Simulation summary

Task: estimate the vdW-DF2 result for AlEt3 adsorbed on bare RuAl(110) (associative (non-dissociative) adsorption at 1.00 nm⁻²) (remark: the same calculation in r2SCAN+rVV10 missed its lab check; counts from the monomer, though the vapour can be largely dimers).
Answer: binding energy to the surface (negative if bound) -1.10 eV